Computed values

1. N_i near the SiO$_{2}$/Si$_{3}$N$_{4}$ interface, on the a-SiO$_{2}$ side, 1.2 Å from interface 1, bonds: 1 N at charge +3, 3 Si at charge -3: r2SCAN (remark: one site in one model; the defect moves or rebonds away from this site; its depth differs with its charge; the same calculation in HSE06 missed its lab check) effective correlation energy U_eff at charge state 0 0.79 eV
2. interstitial O in amorphous In-Ga-Zn-O with an In:Ga:Zn atomic ratio of 1:2:1, at a site where it rests at charge 0 as a peroxide ion, with O bonded to In at 2.11 Å, In at 2.21 Å, and O bonded to Zn at 2.03 Å, Zn at 2.21 Å, In at 2.25 Å: DD-PBE0 (remark: a learned potential made the glass; not checked against measurements, and a related check on crystals missed; a single hole may be bound too weakly; one site in one model) effective two-electron correlation energy (U_eff) -1.38 eV
3. interstitial O in non-crystalline In-Ga oxide of metal ratio In:Ga = 1:5, site whose q = 0 relaxed structure is a peroxide, cation distances 1.97 Å (Ga) and 2.01 Å (Ga) for one O, 1.95 Å (Ga) and 2.23 Å (In) for the other: r2SCAN (remark: a learned potential made the glass; not checked against measurements, and a related check on crystals missed; a single hole may be bound too weakly; one site in one model) effective two-electron correlation energy (U_eff) -0.94 eV
4. interstitial O atom in the vicinity of the a-HfO$_{2}$/a-In$_{2}$O$_{3}$ interface, charge-dependent bonding (+2: 2 In + 1 O, -2: 3 In), 5.0 Å within a-In$_{2}$O$_{3}$ from interface 2: HSE06 (remark: one site in one model; includes a wider rearrangement of the stack; the defect moves or rebonds away from this site; not converged with the cell's size; this method missed its lab check) effective correlation energy U_eff at charge state -1 -1.06 eV
5. interstitial O near the interface of SiO2 on Si0.75Ge0.25(110) strained to Si, 1.8 Å into the Si0.75Ge0.25 from interface 1, bonded to 2 Si at charge 0, bonded to 2 Si at charge -2: HISS (remark: one site in one model; the same calculation in HSE06 missed its lab check) effective correlation energy U_eff at charge state -1 -1.18 eV
6. vacant oxygen site near the boundary between the HfO$_{2}$ overlayer and gallium-terminated GaAs(001), 0.4 Å into the amorphous HfO2 from interface 2, the lower cation-terminated (001) face of GaAs against HfO2, at a site bonded to 2 Ga + 1 Hf: HSE06 (remark: one site in one model; this method missed its lab check) effective correlation energy U_eff at charge state 0 2.00 eV, effective correlation energy U_eff at charge state -1 -0.17 eV
7. interstitial O near the interface of amorphous Hf0.5Zr0.5O2 on amorphous SiO2, 5.8 Å into the amorphous Hf0.5Zr0.5O2 from interface 2, bonded to 2 O at charge +2, bonded to 1 Hf + 2 Zr at charge -2: HISS (remark: one site in one model; its depth differs with its charge; the same calculation in HSE06 missed its lab check) effective correlation energy U_eff at charge state +1 -0.60 eV, effective correlation energy U_eff at charge state 0 1.76 eV
8. undercoordinated In with one dangling bond, two bonds to As and one to O near the interface of HfO$_{2}$-capped, In-terminated InAs(001), InAs side, 0.2 Å from interface 1, i.e. the upper (001) face of InAs with cation termination meeting HfO$_{2}$: HISS (remark: one site in one model; the same calculation in HSE06 failed its lab check on Si and SiC) effective correlation energy U_eff at charge state 0 0.03 eV
9. interstitial O in amorphous In-Ga-Zn-O with an In:Ga:Zn atomic ratio of 2:1:2, site whose relaxed q = 0 state is a peroxy group, bonds in Å: first O to Ga 1.88 and In 2.24, second O to In 2.19 and 2.24: HISS (remark: a learned potential made the glass; not checked against measurements, and a related check on crystals missed; a single hole may be bound too weakly; one site in one model; includes a lasting rearrangement of the glass; a lower form of another sort isn't counted) effective two-electron correlation energy (U_eff) -1.03 eV
10. O vacancy near the interface of monoclinic ZrO$_{2}$(001) on amorphous SiO$_{2}$, layer: amorphous SiO$_{2}$, distance from interface 2: 3.5 Å, bonded atoms: 2 Si: TASK (remark: one site in one model; a nearby site is lower; a lower state of another sort isn't counted; includes a wider rearrangement of the stack; the same calculation in HSE06 missed its lab check) effective correlation energy U_eff at charge state +1 -1.80 eV
11. interstitial O near the interface of HfO2/SiO2 on Si(110), 1.6 Å into the amorphous HfO2 from interface 3, the second interface of SiO2 with HfO2, bonded to 2 Hf + 1 O at charge 0, bonded to 3 Hf at charge -2: TASK (remark: one site in one model; the defect moves or rebonds away from this site; its depth differs with its charge; the same calculation in HSE06 missed its lab check) effective correlation energy U_eff at charge state -1 -0.68 eV
12. interstitial hydrogen near the interfaces of SiO$_{2}$ with the two polar faces of 4H-SiC (model 3), 1.7 Å into the 4H-SiC from interface 1, the Si face, (0001), of 4H-SiC against SiO2, bonded to 1 C at charge +1, bonded to 3 Si at charge -1: HSE06 (remark: one site in one model; this method missed its lab check) effective correlation energy U_eff at charge state 0 -0.99 eV
13. interstitial Si near the interface of SiO2 on Si(001) (model 3), amorphous SiO$_{2}$ layer, 1.0 Å away from interface 1, bonded to 3 oxygen when the charge is +2, and to 1 hydrogen and 3 silicon when it is 0: HSE06 (remark: one site in one model; includes a wider rearrangement of the stack; the defect moves or rebonds away from this site; this method missed its lab check) effective correlation energy U_eff at charge state +1 -1.07 eV
14. arsenic on the aluminum site near the interface of Al$_{2}$O$_{3}$ on cation-terminated In$_{0.5}$Ga$_{0.5}$As(001), 2.1 Å into the amorphous Al2O3 from interface 1, the upper cation-terminated (001) face of In0.5Ga0.5As against Al2O3, at a site bonded to 6 O: HISS (remark: one site in one model; includes a wider rearrangement of the stack; not converged with the cell's size; the same calculation in HSE06 missed its lab check) effective correlation energy U_eff at charge state +1 -1.90 eV
15. interstitial oxygen close to the interface of amorphous Al$_{2}$O$_{3}$ with the (001) face of In$_{2}$O$_{3}$ in the bixbyite structure, charge-dependent bonding (0: 2 Al + 1 O, -2: 3 Al), 5.0 Å within a-Al$_{2}$O$_{3}$ from interface 1: HISS (remark: one site in one model; its depth differs with its charge; the same calculation in HSE06 missed its lab check) effective correlation energy U_eff at charge state -1 -1.00 eV
16. Si_Al defect near the interface between amorphous Al$_{2}$O$_{3}$ and the amorphous SiO$_{2}$ beneath it, layer: amorphous Al$_{2}$O$_{3}$, distance from interface 2: 0.1 Å, bonded atoms: 4 O: TASK (remark: one site in one model; includes a wider rearrangement of the stack; not converged with the cell's size; the same calculation in HSE06 missed its lab check) effective correlation energy U_eff at charge state 0 -2.18 eV
17. nitrogen vacancy near the HfO$_{2}$/GaN(0001) interface, interface 2: N-polar GaN(000-1) against HfO$_{2}$, site 3.5 Å into GaN with 4 Ga neighbours: r2SCAN (remark: one site in one model; the same calculation in HSE06 missed its lab check) effective correlation energy U_eff at charge state +2 -0.08 eV, effective correlation energy U_eff at charge state +1 2.40 eV, effective correlation energy U_eff at charge state 0 -0.14 eV
18. In-vacancy defect near the interface of pseudomorphically strained In$_{0.5}$Ga$_{0.5}$As on InP(001), in In$_{0.5}$Ga$_{0.5}$As, 2.2 Å from interface 1, bonded to 4 As atoms: TASK (remark: one site in one model; a nearby site is lower; a lower state of another sort isn't counted; a broken-symmetry spin state; the same calculation in HSE06 missed its lab check) effective correlation energy U_eff at charge state -2 0.23 eV
19. N_O defect near the interface between amorphous SiO$_{2}$ and the amorphous InGaZnO$_{4}$ beneath it, distance to interface 1 = 3.0 Å, in a-InGaZnO$_{4}$, nearest neighbors 1 × Ga, 1 × In, 2 × Zn: TASK (remark: one site in one model; includes a wider rearrangement of the stack; not converged with the cell's size; an unsure charge correction; its depth differs with its charge; the same calculation in HSE06 missed its lab check) effective correlation energy U_eff at charge state +4 -0.56 eV, effective correlation energy U_eff at charge state +3 -0.48 eV, effective correlation energy U_eff at charge state +2 -0.99 eV
20. an Al vacancy near the interface of SiO2 on the polar faces of Al0.25Ga0.75N, 5.9 Å into the Al0.25Ga0.75N from interface 1, the metal face, (0001), of Al0.25Ga0.75N against SiO2, at a site bonded to 4 N: TASK (remark: one site in one model; the defect moves or rebonds away from this site; not converged with the cell's size; an unsure charge correction; a broken-symmetry spin state; the same calculation in HSE06 missed its lab check) effective correlation energy U_eff at charge state +2 -0.56 eV
21. In-site P near the Al$_{2}$O$_{3}$/InP(001) interface with indium-terminated InP, distance into InP from interface 1 of 0.9 Å, interface 1 being the upper (001) face of InP with cation termination, against Al$_{2}$O$_{3}$, neighbours 2 O + 2 P: TASK (remark: one site in one model; includes a wider rearrangement of the stack; not converged with the cell's size; a charge may be bound only by the small cell; the same calculation in HSE06 missed its lab check) effective correlation energy U_eff at charge state 0 1.29 eV
22. interstitial O atom in the vicinity of the a-ZrO$_{2}$/a-Al$_{2}$O$_{3}$ interface, charge-dependent bonding (+2: 2 Al + 1 Zr, -2: 3 Al), 0.9 Å within a-Al$_{2}$O$_{3}$ from interface 1: r2SCAN (remark: one site in one model; the defect moves or rebonds away from this site; not converged with the cell's size; the same calculation in HSE06 missed its lab check) effective correlation energy U_eff at charge state +1 -0.16 eV
23. interstitial H near the Ge(001)/Al$_{2}$O$_{3}$ interface, 2.2 Å into the amorphous Al2O3 from interface 2, the lower (001) face of Ge against Al2O3, bonded to 1 O at charge +1, bonded to 1 O at charge -1: HISS (remark: one site in one model; the H stays a proton, with its electrons on the stack's own atoms; the same calculation in HSE06 missed its lab check) effective correlation energy U_eff at charge state 0 -0.82 eV
24. oxygen vacancy near the Al$_{2}$O$_{3}$/Al$_{0.25}$Ga$_{0.75}$N(0001) interface, 0.8 Å inside the amorphous Al$_{2}$O$_{3}$ from interface 1, where it meets the Ga face (0001) of Al$_{0.25}$Ga$_{0.75}$N, site with bonds to 2 Al and 1 Ga: HISS (remark: one site in one model; a lower structure may be missing; the same calculation in HSE06 missed its lab check) effective correlation energy U_eff at charge state +1 -0.21 eV
25. V_O near the orthorhombic HfO$_{2}$(100)/amorphous SiO$_{2}$ interface, 3.0 Å deep on the o-HfO$_{2}$ side of interface 1, site bound to 4 Hf: TASK (remark: one site in one model; the same calculation in HSE06 missed its lab check) effective correlation energy U_eff at charge state +1 0.26 eV, effective correlation energy U_eff at charge state 0 1.33 eV, effective correlation energy U_eff at charge state -1 -0.20 eV
26. interstitial O near the Si(001)/Si$_{2}$N$_{2}$O interface, d = 0.6 Å into Si from interface 2, 2-fold Si coordination for q = 0, 2-fold for q = -2: HSE06 (remark: one site in one model; its rebonding leaves an atom further out short of a bond; the defect moves or rebonds away from this site; this method missed its lab check) effective correlation energy U_eff at charge state -1 -4.32 eV
27. C interstitial near the Al$_{2}$O$_{3}$/4H-SiC(0001) interface, 0.7 Å into the amorphous Al2O3 from interface 1, the Si face, (0001), of 4H-SiC against Al2O3, bonded to 1 C + 3 Si at charge +2, bonded to 4 Si at charge -2: TASK (remark: one site in one model; includes a wider rearrangement of the stack; the defect moves or rebonds away from this site; not converged with the cell's size; the same calculation in HSE06 missed its lab check) effective correlation energy U_eff at charge state -1 -0.72 eV
28. interstitial O near the interface of amorphous Al2O3 on amorphous InGaZn4O7, 4.3 Å into the amorphous InGaZn4O7 from interface 1, bonded to 1 Ga + 1 In + 2 Zn at charge 0, bonded to 2 Al + 1 In + 1 Zn at charge -2: r2SCAN (remark: one site in one model; includes a wider rearrangement of the stack; the defect moves or rebonds away from this site; not converged with the cell's size; its depth differs with its charge; the same calculation in HSE06 missed its lab check) effective correlation energy U_eff at charge state -1 -1.10 eV
29. N_O centre near the interface of Al$_{2}$O$_{3}$-capped GaN(0001), interface 2, GaN (000-1) (N face)/amorphous Al$_{2}$O$_{3}$, d = 4.6 Å into the Al$_{2}$O$_{3}$, site bonded to 3 Al atoms: r2SCAN (remark: one site in one model; the same calculation in HSE06 missed its lab check) effective correlation energy U_eff at charge state 0 0.82 eV
30. N_O defect near the interface between amorphous Al$_{2}$O$_{3}$ and the amorphous InGaZnO$_{4}$ beneath it, 0.4 Å from interface 2 in a-Al$_{2}$O$_{3}$, coordinated by 2 Al and 2 In: r2SCAN (remark: one site in one model; includes a wider rearrangement of the stack; the same calculation in HSE06 missed its lab check) effective correlation energy U_eff at charge state +1 -0.15 eV, effective correlation energy U_eff at charge state 0 -0.02 eV
31. interstitial O atom in the vicinity of the a-HfO$_{2}$/a-Al$_{2}$O$_{3}$ interface, in a-Al$_{2}$O$_{3}$, 1.9 Å from interface 1, bonded to 1 Al + 2 Hf for q = +2 and 2 Al + 1 Hf for q = -2: HSE06 (remark: one site in one model; the defect moves or rebonds away from this site; not converged with the cell's size; its depth differs with its charge; this method missed its lab check) effective correlation energy U_eff at charge state -1 -1.25 eV
32. interstitial H near the Ge(001)/SiO$_{2}$ interface, on the a-SiO$_{2}$ side, 5.6 Å from interface 2, bonds: 1 O at charge +1, 1 Si at charge -1: r2SCAN (remark: one site in one model; its depth differs with its charge; the same calculation in HSE06 missed its lab check) effective correlation energy U_eff at charge state 0 -1.88 eV